r2SCAN+rVV10 with HSE06 band edges predicts that As on Mg's site in Mg3CdTe4 [P-43m] (an ordered alloy, in the growth that favours it most, with chemical potentials relative to the elements of 0 eV for As and -1.96 eV for Mg) (remark: an unsure finite-size correction; not checked against measurements) has a formation energy at the VBM for charge state -3 of 9.56 eV. r2SCAN with HSE06 band edges gives a substitutional cadmium impurity at the magnesium site (Cd(Mg)) in MgZnO2 [Pmc2_1] (alloy with ordered site occupancies, growth conditions best suited to forming the defect, μ_Cd − μ_Cd(elemental) = -1.42 eV, μ_Mg − μ_Mg(elemental) = -4.85 eV) (remark: the host itself is unstable; the chemical potentials are unsure; not checked against measurements) a formation energy at the VBM for charge state +1 of -0.14 eV, a formation energy at the VBM for charge state 0 of 0.14 eV and an E_form (EF at midgap) of 0.14 eV.